First-principles data

La2AsSe [I41/amd], neutral Se vacancy, 32-atom cell, from the pure elements by DFT-HSE06 (remark: doubtful: it includes the strain energy of another functional's geometry) => ΔE_f 4.91 eV
Ba3Ga5 [P6_3/mmc], neutral vacancy on the Ba sublattice (18-fold site), 32-atom cell, Ga-rich by DFT-HSE06 (remark: doubtful: it includes the strain energy of another functional's geometry) => ΔE_f 0.03 eV
SrMg4La5 [P4/mmm], neutral Mg on the La site (13-fold site), 40-atom cell, from the pure elements by r2SCAN+SOC (remark: doubtful: it includes the strain energy of another functional's geometry) => ΔE_f 0.12 eV
Ca3Mg7Ag4 [C2/m], neutral Mg interstitial, 42-atom cell, from the pure elements by r2SCAN+SOC (remark: doubtful: it includes the strain energy of another functional's geometry) => ΔE_f 0.73 eV
La2Pd4InAl3 [C222], neutral vacancy on the Al sublattice (5-fold site), 30-atom cell, from the pure elements by DFT-PBEsol (remark: doubtful) => ΔE_f 1.74 eV
Sr5Ag2In [Fmmm], neutral vacancy on the In sublattice, 32-atom cell, from the pure elements by DFT-HSE06 (remark: doubtful: it includes the strain energy of another functional's geometry) => ΔE_f 1.63 eV
NaAgF4 [I4/mcm], neutral vacancy on the Na sublattice, 24-atom cell, from the pure elements by DFT-HSE06 (remark: doubtful: it includes the strain energy of another functional's geometry) => ΔE_f 8.06 eV
Pt5S2Se3Te5 [P3m1], neutral vacancy on the Se sublattice (site 2 of 3), 60-atom cell, from the pure elements by rVV10 => ΔE_f 1.61 eV